First-principles data

crystal	space group	case	functional	off-center displacement of Zr [Å]
ZnInGaO4	R3m	Zr on Ga's site, ordered model, charge +1	r2SCAN meta-GGA	0.02
monoclinic HfO2	P21/c	Zr on Hf's site, neutral	r2SCAN meta-GGA	0.01
zinc-blende GaAs	F-43m	Zr on Ga's site, charge +1	r2SCAN meta-GGA	0.00